First-principles data

| Compound | Space group | Theory | Density [g/cm³] | Energy above competing phases [meV/atom] | Cohesive energy [eV/atom] |
|---|---|---|---|---|---|
| LaTlTe2 | R-3m, No. 166 | r2SCAN+rVV10 | 6.63 | -5 | 4.20 |